Computed values

GGA-PBE gives Ti3B2Si [P6_3/mmc] (+1.6% biaxial strain in the (0001) plane) a strain perpendicular to the (0001) plane of -1.468 %.